Simulation summary

WMoC$_2$ (P$\bar{6}$) by r2SCAN => mean density of states in a window of roughly ±0.4 eV centred on E$_F$ 0.206 states/eV per atom
Ir$_2$CdAl (Cmmm) by LDA => mean density of states in a window of roughly ±0.4 eV centred on E$_F$ 0.479 states/eV per atom
Ca$_2$FeCo$_3$Si$_4$ (C222) by LDA => mean density of states in a window of roughly ±0.4 eV centred on E$_F$ 0.556 states/eV per atom, formation energy referenced to the I4/mmm phases of CaFe$_2$Si$_2$ and CaCo$_2$Si$_2$ -7.410 meV/atom
Rh$_3$NiAl$_2$ (P4/mmm) by HSE06 => mean density of states in a window of roughly ±0.4 eV centred on E$_F$ 0.285 states/eV per atom, near-E$_F$ spin polarization -47.84 %, largest single-site spin moment (m$_{max}$) 1.278 μ_B
SnPtTe4 (Imma) by PBEsol => mean density of states in a window of roughly ±0.4 eV centred on E$_F$ 0.476 states/eV per atom, polycrystalline shear modulus in the Voigt-Reuss-Hill approximation 13.12 GPa, polycrystalline Young's modulus (Hill) 33.32 GPa, Poisson's ratio ν$_H$ in the Hill approximation 0.270, polycrystalline longitudinal sound velocity 2.353 km/s, transverse elastic wave velocity in the polycrystal 1.320 km/s
Pd$_9$Al$_2$Cd (P$\bar{3}$m1) by MS-B86bl => mean density of states in a window of roughly ±0.4 eV centred on E$_F$ 0.791 states/eV per atom
Ta2NbAu (P4/mmm) by WC => mean density of states in a window of roughly ±0.4 eV centred on E$_F$ 0.877 states/eV per atom
CuBiIn$_4$ (P4/mmm) by rVV10 => mean density of states in a window of roughly ±0.4 eV centred on E$_F$ 0.425 states/eV per atom
Pd$_3$Pt$_5$ (Amm2) by PBEsol => mean density of states in a window of roughly ±0.4 eV centred on E$_F$ 1.674 states/eV per atom, polycrystalline shear modulus in the Voigt-Reuss-Hill approximation 60.07 GPa, polycrystalline Young's modulus (Hill) 167.0 GPa, highest phonon frequency at q = 0 for the cell used in the calculation 221.5 cm^-1, Poisson's ratio ν$_H$ in the Hill approximation 0.390, polycrystalline longitudinal sound velocity 4.299 km/s
Ti$_2$Mo$_2$S$_5$Se$_3$ (P3m1), applied [11$\bar{2}$0]–[1$\bar{1}$00] shear of +1.12% by r2SCAN => mean density of states in a window of roughly ±0.4 eV centred on E$_F$ 0.243 states/eV per atom
Fe$_2$NiSi (Imm2) by HSE06 => mean density of states in a window of roughly ±0.4 eV centred on E$_F$ 0.152 states/eV per atom, near-E$_F$ spin polarization 60.13 %, largest single-site spin moment (m$_{max}$) 3.245 μ_B
BaAgSn (C2) by BEEF-vdW => mean density of states in a window of roughly ±0.4 eV centred on E$_F$ 0.366 states/eV per atom
RuRhPt$_4$Al$_6$ (I4/mmm) by BEEF-vdW => mean density of states in a window of roughly ±0.4 eV centred on E$_F$ 0.289 states/eV per atom
Nb$_9$Fe$_2$Ru (C2/m), +1% biaxial strain parallel to (001) by LDA (VWN) => mean density of states in a window of roughly ±0.4 eV centred on E$_F$ 0.848 states/eV per atom
Tb2MnCo3Si4 (C222) by PBEsol => mean density of states in a window of roughly ±0.4 eV centred on E$_F$ 1.680 states/eV per atom, near-E$_F$ spin polarization -55.79 %, highest phonon frequency at q = 0 for the cell used in the calculation 438.1 cm^-1, largest single-site spin moment (m$_{max}$) 5.953 μ_B, formation energy referenced to the I4/mmm phases of TbMn$_2$Si$_2$ and TbCo$_2$Si$_2$ 5.854 meV/atom
monoclinic Pt3TeSSe4 (Cm) by rVV10 => mean density of states in a window of roughly ±0.4 eV centred on E$_F$ 0.313 states/eV per atom, polycrystalline shear modulus in the Voigt-Reuss-Hill approximation 29.28 GPa, polycrystalline Young's modulus (Hill) 73.71 GPa, highest phonon frequency at q = 0 for the cell used in the calculation 283.0 cm^-1, formation energy referenced to the Cm phases of Pt$_3$S$_2$Se$_4$ and Pt$_3$Te$_2$Se$_4$ 8.437 meV/atom, Poisson's ratio ν$_H$ in the Hill approximation 0.259